Calculations on neutral S on the Se site (S_Se) in ordered MoS1.5Se0.5 (No. 156) (relative to the pure elements, supercell of 24 atoms) with PBE+D3(BJ) yield an energy of formation of -0.56 eV.

Calculations on a neutral missing In atom (V_In) (site 5 of 5) in ordered InP0.4As0.6 (No. 8) (relative to the pure elements, supercell of 30 atoms) with LDA (remark: doubtful: it includes the strain energy of another functional's geometry) yield an energy of formation of 4.25 eV.

With PBEsol, we obtain for neutral Ga on the Al site (Ga_Al) in Ga2AlAs3 (No. 4) (relative to the pure elements, supercell of 24 atoms) an energy of formation of 0.26 eV.

Calculations on a neutral Zr vacancy in a sheet of HfZrS3Te (36-atom cell, from the pure elements) with MACE-MPA-0 (machine-learned potential) yield an energy of formation of 5.28 eV.

Calculations on a neutral missing Al atom (V_Al) in SrAl2Si2 (No. 164) (relative to the pure elements, supercell of 30 atoms) with PBE yield an energy of formation of 2.44 eV.

With PBE+D3(BJ), we obtain for a neutral missing Se atom (V_Se) (site 7 of 7) in Hf3TaSe7Te (No. 156) (relative to the pure elements, supercell of 36 atoms) an energy of formation of 3.69 eV.

With PBE, we obtain for a neutral missing Cs atom (V_Cs) in vacancy-ordered double perovskite Cs2PtI6 (relative to the pure elements, supercell of 36 atoms) (remark: doubtful: it includes the strain energy of another functional's geometry) an energy of formation of 3.83 eV.

With r²SCAN+rVV10, we obtain for neutral Bi on the Se site (Bi_Se) in skippenite (Bi2Se2Te) (No. 166) (relative to the pure elements, supercell of 35 atoms) (remark: doubtful: it includes the strain energy of another functional's geometry) an energy of formation of 1.27 eV.

With LDA, we obtain for neutral interstitial Sn (Sn_i) in ordered Sn0.125Si0.375Ge0.5 (No. 156) (relative to the pure elements, supercell of 32 atoms) an energy of formation of 1.65 eV.

Calculations on a neutral missing Ti atom (V_Ti) (next to 4 C and 2 N) in Ti3CN2 (No. 139) (relative to the pure elements, supercell of 30 atoms) with optB88-vdW (remark: doubtful: it includes the strain energy of another functional's geometry) yield an energy of formation of 5.87 eV.

With PBE, we obtain for a neutral Te-on-Zn antisite (site 4 of 6) in Zn6S4SeTe (P3m1) (36-atom cell, from the pure elements) (remark: doubtful: it includes the strain energy of another functional's geometry) an energy of formation of 4.06 eV.

Calculations on a neutral missing O atom (V_O) (site 1 of 3) in ordered Hf0.25Zr0.75O2 (No. 71) (relative to the pure elements, supercell of 24 atoms) with SevenNet-l3i5 (machine-learned potential) yield an energy of formation of 6.54 eV.

Calculations on a neutral missing Ta atom (V_Ta) in TaSi2 (No. 151) (supercell of 27 atoms, under silicon-rich conditions) with PET-OMat-S (machine-learned potential) yield an energy of formation of 2.28 eV.

With PET-OMat-S (machine-learned potential), we obtain for a neutral Al vacancy in B2 RuAl (Pm-3m) (32-atom cell, Ru-rich) an energy of formation of 2.82 eV.

With r2SCAN, we obtain for neutral Ga on the P site (Ga_P) in GaP (supercell of 32 atoms, under phosphorus-rich conditions) an energy of formation of 4.07 eV.

With PBEsol, we obtain for a neutral Au vacancy (6-fold site) in SrAu5 (P6/mmm) (36-atom cell, Au-rich) an energy of formation of 0.65 eV.

Calculations on a neutral Si vacancy (site 1 of 5) in GeSi7 (Amm2) (32-atom cell, Si-rich) with MACE-MPA-0 (machine-learned potential) yield an energy of formation of 2.46 eV.

Calculations on a neutral missing Al atom (V_Al) in ordered Al0.75Ga0.25P (No. 215) (relative to the pure elements, supercell of 32 atoms) with MACE-MPA-0 (machine-learned potential) yield an energy of formation of 3.34 eV.

With vdW-DF-cx, we obtain for a neutral missing O atom (V_O) in KYOS (No. 25) (relative to the pure elements, supercell of 32 atoms) (remark: doubtful: it includes the strain energy of another functional's geometry) an energy of formation of 6.45 eV.

Calculations on a neutral missing Al atom (V_Al) in D019 YAl3 (supercell of 24 atoms, under aluminum-rich conditions) with r2SCAN yield an energy of formation of 1.76 eV.

With SevenNet-0 (machine-learned potential), we obtain for neutral interstitial F (F_i) in Ta2F (No. 69) (supercell of 36 atoms, under tantalum-rich conditions) (remark: doubtful: it relaxed to a cell whose proportions differ from the given one's by over 8%) an energy of formation of -0.79 eV.

With LDA, we obtain for neutral Al on the In site (Al_In) (site 2 of 2) in InAl2Sb3 (No. 1) (relative to the pure elements, supercell of 24 atoms) (remark: doubtful: it includes the strain energy of another functional's geometry) an energy of formation of -0.01 eV.

Calculations on a neutral Se-on-Te antisite (next to 3 W) in WMoSe3Te (P3m1) (36-atom cell, from the pure elements) with rev-vdW-DF2 yield an energy of formation of -0.90 eV.

Calculations on neutral interstitial Ge (Ge_i) in ordered Si0.5Ge0.5 (No. 6) (supercell of 32 atoms, under silicon-rich conditions) with PBEsol (remark: doubtful: it includes the strain energy of another functional's geometry) yield an energy of formation of 2.48 eV.

Calculations on a neutral missing Al atom (V_Al) (next to 8 Al, 2 Nb and 2 Ti) in TiNbAl6 (No. 12) (relative to the pure elements, supercell of 24 atoms) with PET-OMAD-S (machine-learned potential) yield an energy of formation of 2.19 eV.

Calculations on neutral F in an interstitial position (F_i) in Cd3BeS2Se2 (No. 35) (relative to the pure elements, supercell of 32 atoms) with PBEsol yield an energy of formation of -1.84 eV.

With r²SCAN+rVV10, we obtain for neutral Li in an interstitial position (Li_i) in HfSnS4 (No. 164) (relative to the pure elements, supercell of 24 atoms) (remark: doubtful: it includes the strain energy of another functional's geometry) an energy of formation of -1.67 eV.

With optB88-vdW, we obtain for a neutral Ge vacancy (site 3 of 4) in Sn3SiGe4 (P3m1) (32-atom cell, from the pure elements) (remark: doubtful: it includes the strain energy of another functional's geometry) an energy of formation of 1.10 eV.

With PBEsol, we obtain for a neutral missing W atom (V_W) (site 2 of 4) in ordered WSe1.75Te0.25 (No. 156) (relative to the pure elements, supercell of 36 atoms) (remark: doubtful: it includes the strain energy of another functional's geometry) an energy of formation of 4.87 eV.

Calculations on a neutral missing Si atom (V_Si) (site 1 of 2) in Ge5Si (No. 146) (supercell of 24 atoms, under germanium-rich conditions) with MACE-MPA-0 (machine-learned potential) yield an energy of formation of 2.07 eV.

With PBE+D3(BJ), we obtain for a neutral missing Se atom (V_Se) (site 4 of 7) in InGa7Se7S (No. 156) (relative to the pure elements, supercell of 48 atoms) an energy of formation of 2.87 eV.

Calculations on a neutral Cd vacancy in CdScInO4 (R3m) (28-atom cell, from the pure elements) with MACE-MPA-0 (machine-learned potential) yield an energy of formation of 3.99 eV.